HSE06 hybrid DFT run on trigonal Y4O5S in P-3m1 finished: calculated direct gap Eg^dir = 4.56 eV